First-principles data

Crystal  Theory  Remark  Eb of the adatom relative to the free atom (negative = bound) [eV]
single Na adatom on clean TiN(100)  RPBE  the same calculation in r2SCAN+rVV10 missed its lab check on metal adatoms; the program warned about an electronic state  -0.436
single Al adatom on single-layer WSe2 with its in-plane lattice constant expanded by 3% in both directions  HSE06+D3(BJ)//r2SCAN+rVV10  the same calculation in r2SCAN+rVV10 missed its lab check on metal adatoms; the program warned about an electronic state; may depend on the cell and k-mesh  -1.499
single Na adatom on clean MgO(100)  r2SCAN+rVV10  this method missed its lab check on metal adatoms  -0.418
isolated Na adatom on single-layer MoS2  HSE06+D3(BJ)//r2SCAN+rVV10  the same calculation in r2SCAN+rVV10 missed its lab check on metal adatoms  -1.549
Sb monomer on Pt(100)  RPBE  not checked against measurements  -5.010
a single Ni adatom on monolayer WS2 under 3% of biaxial tension  HSE06+D3(BJ)//r2SCAN+rVV10  the same calculation in r2SCAN+rVV10 missed its lab check on metal adatoms; D3's coefficients switch near this geometry  -2.294
Mg monomer on Ta(110)  DFT (PBEsol)  the same calculation in r2SCAN+rVV10 missed its lab check on metal adatoms  -2.177
Os monomer on Ir(111)  r2SCAN+rVV10  this method missed its lab check on metal adatoms; functionals disagree on its spin  -5.766
lone copper adatom on a pseudomorphic Ru monolayer film on W(110)  RPBE  the same calculation in r2SCAN+rVV10 missed its lab check on metal adatoms; the clean slab's structure differs between functionals; the added element's arrangement is assumed  -2.688
single Ge adatom on clean TiC(100)  RPBE  not checked against measurements  -2.762
isolated Ni adatom on an h-BN monolayer  r2SCAN+rVV10  this method missed its lab check on metal adatoms  -0.656
adsorbed W monomer on compressively strained Al(111) (1.5%, biaxial)  r2SCAN+rVV10  this method missed its lab check on metal adatoms; the adatom is metastable, as it's lower once it enters or rearranges the surface  -3.553